Simulation summary

1. Pt2SeS [Fmmm], -0.75% uniaxial strain along [100]: rev-vdW-DF2 lowest q = 0 optical phonon frequency ν_opt (minus sign if imaginary) 62.10 1/cm
2. orthorhombic platinum [Cmcm, #63]: SG4 lowest q = 0 optical phonon frequency ν_opt (minus sign if imaginary) -43.33 1/cm
3. γ-iron disilicide, +1% biaxial strain in the (111) plane: DFT (r2SCAN) lowest q = 0 optical phonon frequency ν_opt (minus sign if imaginary) 300.3 1/cm
4. tetragonal CdZnGeSe4 [I-4, #82], +2.4% uniaxial strain along [100]: DFT (PBEsol) lowest q = 0 optical phonon frequency ν_opt (minus sign if imaginary) 61.71 1/cm
5. orthorhombic HfRhPt [Imm2, #44]: hybrid DFT (HSE06) (remark: doubtful: it relaxed to a cell whose proportions differ from the given one's by over 8%) lowest q = 0 optical phonon frequency ν_opt (minus sign if imaginary) 82.42 1/cm
6. stannite-type copper zinc germanium sulfide: PET-MAD-S 1.6 (machine-learned potential) lowest q = 0 optical phonon frequency ν_opt (minus sign if imaginary) 78.79 1/cm
7. rhombohedral ordered Sn0.5Ge2.5Nb2 [R3m, #160]: PET-MAD-S 1.6 (machine-learned potential) lowest q = 0 optical phonon frequency ν_opt (minus sign if imaginary) -29.54 1/cm
8. trigonal CaAg2Te2 [P-3m1, #164]: DFT (PBEsol) lowest q = 0 optical phonon frequency ν_opt (minus sign if imaginary) 43.37 1/cm